First-principles data

CaIrO3-type MgGeO3, C_O defect (4-fold site), 1 of 30 replaced
functional: MACE-MPA-0 (machine-learned potential)
energy of substitution: 7.79 eV

TlCNS(010) slab (Pbcm), 10.0 Å thick film
functional: DFT-HSE06
E_vac − E_CBM: 3.19 eV

Ni8PtCo2 (C2/m)
functional: EAM (force field)
average volume per atom: 11.1 Å^3/atom

AuPd3Ca2Si4 (P-4m2), In_Au defect, 1 of 4 replaced
functional: DFT-PBEsol
energy of substitution: 0.96 eV

ZrKF5 (Immm)
functional: DFT-PBEsol
Debye temperature from elastic constants: 261.8 K

La5PAs4(100) slab (Immm), 8.6 Å thick film
functional: DFT-r2SCAN
surface energy γ: 1.17 J m⁻²

Y4CuZn2Ga (R-3m), (11-20) surface, 4.9 Å film
functional: DFT-HSE06
remark: doubtful: it includes the strain energy of another functional's geometry
surface energy γ: 1.15 J m⁻²

AlCu4Ni2 (R3m)
functional: EAM (force field)
G_Hill: 38.70 GPa
polycrystalline Young's modulus (Hill): 102.6 GPa
C11: 170.8 GPa
C12: 71.89 GPa
C13: 51.62 GPa
C33: 191.0 GPa

GaNiRhMn(110) slab (F-43m), 4.2 Å thick film
functional: PBEsol+DMFT
highest long-lived on-site d-electron moment in the paramagnetic (PM) phase: 4.030 μB
max. instantaneous d moment: 4.111 μB

Nb(001) slab (Cccm), 4.8 Å thick film
functional: DFT-r2SCAN
DOS near EF (about ±0.2 eV): 1.345 states/eV per atom

Rh8Nb (I4/mmm)
functional: HISS
calculated band gap Eg: 0.00 eV

AlNi2Pt3(010) slab (Cmmm), 5.8 Å thick film
functional: PET-OMat-S (machine-learned potential)
surface energy γ: 1.91 J m⁻²

Ni4Ti2ZrHfSi4 (Cm)
functional: DFT-PBEsol
enthalpy of formation: -0.39 eV atom⁻¹

SrGeF6 (Fm-3m), (110) surface, 8.9 Å film
functional: DFT-r2SCAN
ionisation energy: 8.13 eV

InZnZr4(100) slab (C2/m), 14.6 Å thick film
functional: vdW-DF-C09
WF: 2.97 eV

In2ZnLaMg (I-4m2), neutral Vac_Mg defect, vs. pure elements, 25 atoms/cell
functional: r²SCAN+SOC
remark: doubtful: it includes the strain energy of another functional's geometry
formation energy E_f: 0.60 eV